Simulation summary

At the optB88-vdW level, TiNbSi4 (F222) shows a density of states within about 0.4 eV of the Fermi energy of 0.292 states/eV per atom. According to vdW-DF-cx, Ba6Pt2Au (P-31m) has a density of states within about 0.4 eV of the Fermi energy of 0.546 states/eV per atom.